Simulation summary

BaUO₄ (space group No. 88) by r2SCAN+rVV10 -> magnetic moment 0.00 μB/atom
NaIrSe₂ (space group No. 166) by HSE06 -> theoretical minimum vertical gap between the valence and conduction bands 1.90 eV
RuB₄S₄ (space group No. 1) by r2SCAN -> cell volume per atom 12.0 Å^3/atom
NaBa₂VO₅ (space group No. 11) by r2SCAN -> magnetic moment 0.00 μB/atom
BaYPd₂ (space group No. 59) by r2SCAN -> crystal density 6.76 g/cc, energy relative to competing phases 43 meV atom⁻¹, energy of cohesion 4.30 eV atom⁻¹, total density of states (TDOS) at EF 0.68 per eV per atom
Li₂PtAs (space group No. 216), (331) slab by r2SCAN+rVV10 -> specific surface energy 0.82 J/m²
BaAc₃ (space group No. 221), (110) slab by PBE -> specific surface energy 0.57 J/m²
dimerized surface made up of HCC–Si(O)(O)–CH₂–Si–H units by VASP (PBE, half hole) -> Si 2p core-level shift of the left atom 3.27 eV, Si 2p chemical shift for the right-hand atom 0.66 eV
ThUGa₃Al₃ (space group No. 187) by r2SCAN -> crystal density 7.79 g/cc, energy relative to competing phases 27 meV atom⁻¹, energy of cohesion 4.25 eV atom⁻¹, total density of states (TDOS) at EF 0.35 per eV per atom
Ga-doped Ge (30 nm, 1×10²⁰ cm⁻³) on P-doped Ge (1×10¹⁷ cm⁻³) annealed for 26 s at 700 °C by VASP (r2SCAN) with the Fermi model -> active dopant conc. (surface) 10.0 10¹⁹ cm⁻³
TaVO5 (space group C2/c) by r2SCAN+rVV10 -> enthalpy of formation -2.82 eV atom⁻¹
NaW₄P₅ (space group No. 194), (0001) slab, another cut by PBE -> specific surface energy 1.13 J/m²